Calculated properties

[PET-OMAD-S (machine-learned potential)] Sr2Ca2Cd2P2BiSb (Cm), on the lattice of Sr2Ca2Mg2P2BiSb (remark: without LO-TO splitting): highest optical phonon frequency at Γ = 253 1/cm
[GGA-PBEsol] Sn3SiO8 (P-4m2), at 2.5 GPa (remark: without LO-TO splitting): highest optical phonon frequency at Γ = 843 1/cm
[PET-MAD-S 1.6 (machine-learned potential)] N2OTi2 (I4/mmm) (remark: without LO-TO splitting): highest optical phonon frequency at Γ = 712 1/cm
[HSE] MgSe2Te2Zn3 (P3m1), -3.6% biaxial strain in the (0001) plane, other dimensions held (remark: without LO-TO splitting): highest optical phonon frequency at Γ = 336 1/cm
[rev-vdW-DF2] CdCl6CsTl (P312) (remark: without LO-TO splitting): highest optical phonon frequency at Γ = 236 1/cm
[PBEsol+SOC] D022 tantalum trialuminide (I4/mmm), -1.5% biaxial strain in the (100) plane (remark: without LO-TO splitting): highest optical phonon frequency at Γ = 369 1/cm
[MACE-MPA-0 (machine-learned potential)] BaLaNaO6W (F-43m) (remark: without LO-TO splitting): highest optical phonon frequency at Γ = 827 1/cm
[r²SCAN] CaEuLa2Mg2 (I4/mmm) (remark: without LO-TO splitting): highest optical phonon frequency at Γ = 200 1/cm